At the TPSS level, TiCs₂Cl₃Br₃ in R3m, no. 160 shows a calculated smallest direct gap of 1.923 eV.

At the WC level, La2ZnTi3O10 in I-4m2 (+0.5% biaxial strain in the (001) plane) shows a calculated smallest direct gap of 2.244 eV.

At the PBE level, Sc2YAl3O9 in Cmmm shows a calculated smallest direct gap of 2.016 eV.

According to PBE, GeSi2 in P-3m1 (+3.6% biaxial strain in the (0001) plane, other dimensions held) has a calculated smallest direct gap of 0.608 eV.